With AM05, we obtain for Co6BSnPb (space group P4/nmm) a density of states within about 0.4 eV of the Fermi level of 1.284 states/eV per atom, a spin polarisation near the Fermi level of -16.98 % and a largest spin moment on one atom of 0.289 μB.
With r2SCAN+rVV10, we obtain for Ag2 Mn1 Sb2 Se6 (space group C2/m, monoclinic) a density of states within about 0.4 eV of the Fermi level of 0.374 states/eV per atom, a spin polarisation near the Fermi level of 35.77 % and a largest spin moment on one atom of 4.272 μB.
With r2SCAN+D3(BJ), we obtain for Pt2 Se7 Te1 V2 (space group P3m1, trigonal) (AFM, alternating (10-10) planes) a density of states within about 0.4 eV of the Fermi level of 0.421 states/eV per atom, a largest spin moment on one atom of 1.478 μB and an energy relative to the ferromagnetic start of 29.81 meV per V atom.
With PBEsol, we obtain for VTi2Si3C6 (space group P3m1) (+1% uniaxial strain along [11-20]) a density of states within about 0.4 eV of the Fermi level of 0.310 states/eV per atom, an energy relative to the unstrained cell of 1.005 meV/atom and a uniaxial stress, positive in tension of 2.894 GPa.
With MGGAC, we obtain for TaMnIr2 (space group Pmmm) (at 6 GPa) (remark: not the ground state) a density of states within about 0.4 eV of the Fermi level of 0.638 states/eV per atom and a largest spin moment on one atom of 3.116 μB.
With vdW-DF2, we obtain for Ge5Se6 (space group R-3m) (remark: doubtful: it relaxed to a cell whose proportions differ from the given one's by over 8%) a density of states within about 0.4 eV of the Fermi level of 0.402 states/eV per atom.
With PBEsol, we obtain for Ta6MoCo5 (space group Immm) (remark: not the ground state) a density of states within about 0.4 eV of the Fermi level of 0.981 states/eV per atom, a spin polarisation near the Fermi level of 0.71 % and a largest spin moment on one atom of 1.317 μB.
With r2SCAN, we obtain for Ti8SnGeN4O2 (space group Imm2) (-1.2% biaxial strain in the (001) plane) a density of states within about 0.4 eV of the Fermi level of 0.489 states/eV per atom, an energy relative to the unstrained cell of 4.156 meV/atom and a mean in-plane stress, positive in tension of -4.851 GPa.